Computed values

With PBE, we obtain for ZrCrB4 [Cmmm, orthorhombic] a density of 5.71 g/cm³, an energy above competing phases of 5 meV/atom, a cohesive energy of 6.60 eV/atom and a states at Fermi level of 0.29 per eV per atom.

With PBE, we obtain for Cs3TiCl4F2 [I4/mmm] a density of 3.20 g/cm³, an energy above competing phases of 13 meV/atom and a cohesive energy of 3.87 eV/atom.

With PBE, we obtain for VS [P6_3mc, hexagonal] a density of 5.10 g/cm³, an energy above competing phases of 74 meV/atom, a cohesive energy of 5.12 eV/atom and a states at Fermi level of 0.82 per eV per atom. As measured, VS (hexagonal, P63/mmc) has a density of 4.89 g/cm³ (theoretical density).

With r2SCAN, we obtain for Ba6Au2Pb [Immm, orthorhombic] a density of 6.20 g/cm³, an energy above competing phases of 38 meV/atom, a cohesive energy of 3.01 eV/atom and a states at Fermi level of 0.89 per eV per atom.

Calculations on Na2MnCl4 [Fd-3m, cubic] with PBE yield a density of 2.28 g/cm³, an energy above competing phases of 15 meV/atom and a cohesive energy of 3.21 eV/atom. As measured, Na2MnCl4 (Sr2PbO4 type, Pbam) has a density of 2.54 g/cm³ (single crystal, X-ray density).

Calculations on BaCa2F6 [I4/mmm] with r2SCAN yield a density of 3.98 g/cm³, an energy above competing phases of 53 meV/atom and a cohesive energy of 5.43 eV/atom.

Calculations on double perovskite Ba2ScTaO6 [Fm-3m] with r2SCAN yield a density of 7.09 g/cm³, an energy above competing phases of -103 meV/atom and a cohesive energy of 6.81 eV/atom.

With r2SCAN+U+rVV10, we obtain for GaV3O6 [P1, triclinic] a density of 5.29 g/cm³ and an energy above competing phases of 21 meV/atom.

With r2SCAN, we obtain for RhTaO4 [I41md] a density of 8.58 g/cm³ and a cohesive energy of 6.31 eV/atom.

Calculations on Cs3Tl2In [C2/m, monoclinic] with PBE yield a density of 5.01 g/cm³, an energy above competing phases of -1 meV/atom and a cohesive energy of 1.55 eV/atom.

With r2SCAN, we obtain for Ba3FeN3 [P63/m] a density of 5.38 g/cm³ and a states at Fermi level of 0.07 per eV per atom.

With r2SCAN, we obtain for HfPt2B [P6222] a density of 15.88 g/cm³, a cohesive energy of 6.78 eV/atom and a states at Fermi level of 0.47 per eV per atom.

With r2SCAN, we obtain for MgPdCuAu [P4/nmm, tetragonal] a density of 10.78 g/cm³, an energy above competing phases of 45 meV/atom, a cohesive energy of 3.68 eV/atom and a states at Fermi level of 0.27 per eV per atom.

With r2SCAN+U, we obtain for Fe4(PO4)3(OH)3 [C2/c, monoclinic] a density of 3.50 g/cm³ and an energy above competing phases of -16 meV/atom.

With r2SCAN, we obtain for Ca2ZrTeO6 [P2_1, monoclinic] a density of 4.76 g/cm³, an energy above competing phases of 129 meV/atom and a cohesive energy of 5.66 eV/atom.

Calculations on YBr [C2/m, monoclinic] with r2SCAN+D4 yield a density of 4.84 g/cm³, an energy above competing phases of 63 meV/atom and a states at Fermi level of 0.38 per eV per atom.